Calculated properties

* am-InGaZnO₄, In atom (neighbours O at 2.06, 2.10, 2.18, 2.22 and 2.26 Å; nearest metal Zn at 3.11 Å; 4.61 Å from the defect) at an O vacancy (charge +1; the missing O was bonded to 3 In and 1 Zn; nearest metals Zn at 1.8 Å, In at 2.0 Å, In at 2.3 Å, In at 2.5 Å and Ga at 3.6 Å): r2SCAN (remark: a learned potential made the glass; this form is never the stable one in HSE06) net s spin on the atom (in its PAW sphere) 0.005 electrons, net p spin on the atom (in its PAW sphere) 0.002 electrons, net d spin on the atom (in its PAW sphere) 0.000 electrons